DFT results

compound & theory & remark & reaction energy for separately adsorbed reactants and products [eV] \\
\hline
bond scission of adsorbed H2O that gives OH* and H* on iridium (211) & optB88-vdW//rev-vdW-DF2 & not checked against measurements & -0.72 \\